Simulation summary

Crystal & System & Theory & Remark & Result \\
\hline
one Pd atom on free-standing monolayer 1H-MoS2 with two S vacancies, one in each face and as close as they can be, at 4% biaxial tension & at the transition state for passing through & r2SCAN+rVV10 & - & out-of-plane distance from the centre plane of the sheet 0.40 Å; net Bader charge of Pd -0.63 e; Hirshfeld atomic spin moment, Pd 0.11 μ_B; total spin magnetic moment 2 μ_B; minimum Pd–Mo separation 2.36 Å; energy cost of deforming the sheet 1.78 eV \\
one Se atom on free-standing monolayer h-BN with a four-atom hole (one N and its three neighbours) & at its deepest site & r2SCAN+rVV10 & bonds of the sheet break open & out-of-plane distance from the sheet's midplane 0.24 Å; net Bader charge of selenium 1.23 e; μ_Se (PAW sphere) 0.33 μ_B; shortest distance between the guest Se and the N atoms of the sheet 1.78 Å; greatest distance by which a membrane atom is displaced 0.55 Å; net magnetic moment 2 μ_B \\